compound, space group, theory, formation energy from the elements [eV per atom]
CsSr2AsCl2, P-6m2, DFT (PBEsol), -1.7